At the r²SCAN+rVV10 level, F-43m BAs(111)B on P63/mmc InSe(0001) shows a W_sep of 0.235 J m⁻² and a minimum atom–atom distance between film and substrate of 3.48 Å.

Experimentally, Hg3Ca (P63/mmc) has a band gap of 0 eV (hP8 (Ni3Sn type), a metal, no gap). At the r²SCAN level, hexagonal Hg3Ca in P63/mmc shows a calculated energy gap of 0.00 eV.

At the r²SCAN+rVV10 with HSE06 band edges level, Ni(111) on a CaF2(110) substrate shows an electron Schottky barrier of 4.32 eV.

According to r²SCAN, the (0001) facet of hexagonal Hg6BaK in P-6m2 has a ΔE_ads(H2O) at the r²SCAN level of -0.66 eV.